Computed values

compound  symmetry  system  functional  remark  highest-frequency Γ mode without LO–TO splitting [cm-1]
Y3AlO  Pm-3m  -  HISS  without LO-TO splitting  420
Li3AgCl4  R3m  -  DFT-PBEsol  without LO-TO splitting  407
In3Al2As5  R3m  +4.5% uniaxial strain along [0001], other dimensions held  DFT-r2SCAN  without LO-TO splitting  340
TiRh7  Fm-3m  -  GFN1-xTB (tight binding)  without LO-TO splitting  226
V2ZnN  P63/mmc  -  SG4  without LO-TO splitting  673
ε-dititanium nitride  P42/mnm  -  PET-OMAD-S (machine-learned potential)  without LO-TO splitting  633
Ca2ZnSi  Amm2  -  PET-MAD-S 1.6 (machine-learned potential)  without LO-TO splitting  281
TiS2  P63mc  -  r²SCAN+D3(BJ)  without LO-TO splitting  403